First-principles data

monoclinic Au₃Zn₈ intermetallic (space group C2/m) by PET-OMat-S (machine-learned potential) => elastic Debye temperature 169.7 K
trigonal Mg₃RhPt₂ intermetallic (space group P3̄m1), neutral Pt vacancy (V_Pt) (site 2 of 3), 48-atom cell, from the pure elements by hybrid DFT (HSE06) (remark: doubtful: it includes the strain energy of another functional's geometry) => formation energy 2.08 eV
Sc4PS4 (space group I4/m) by DFT (PBEsol) => elastic constant C33 207.2 GPa, elastic constant C44 42.40 GPa, Poisson's ratio (Hill average) 0.225, longitudinal speed of sound in a polycrystal 6.866 km/s, transverse speed of sound in a polycrystal 4.091 km/s, elastic Debye temperature 504.8 K
hexagonal Hf₃Zr₃GaBi₂ intermetallic (space group P6̄2m), (101̄0) facet, 6.6 Å film by DFT (PBEsol) => work function 3.80 eV
tetragonal Ba₂Rh₃IrSn₄ intermetallic (space group P4̄m2), neutral Rh vacancy (V_Rh) (4-fold site), 30-atom cell, from the pure elements by DFT (r2SCAN) => formation energy 0.87 eV
tetragonal AgIn₈ intermetallic (space group I4/mmm), (100) facet, 9.8 Å film by r²SCAN+SOC => density of states within about 0.2 eV of the Fermi level 0.362 states/eV per atom
monoclinic Y₂Rh₂Zn intermetallic (space group C2/c), (100) facet, 14.3 Å film by DFT (r2SCAN) => density of states within about 0.2 eV of the Fermi level 0.536 states/eV per atom
monoclinic SnPbGe₆Se₆Te₂ (space group Pm) by DFT (PBEsol) => mean distance from Sn to its 3 nearest neighbours 2.821 Å, mean distance from Pb to its 3 nearest neighbours 2.914 Å
trigonal AuCu₃Sn₄ intermetallic (space group P3̄m1), (101̄0) facet, 7.2 Å film by DFT (r2SCAN) (remark: doubtful) => density of states within about 0.2 eV of the Fermi level 0.502 states/eV per atom
permingeatite (Cu₃SbSe₄) by OFR2 => density of states within about 0.4 eV of the Fermi level 0.388 states/eV per atom
Nb8N (space group P42/mnm), S substituting for N, 1 in 4 by AM05 => density of states within about 0.4 eV of the Fermi level 0.863 states/eV per atom
BaMgH4 (space group Cmcm), Ga substituting for Mg, 1 in 8 by DFT (r2SCAN) => substitution energy 2.39 eV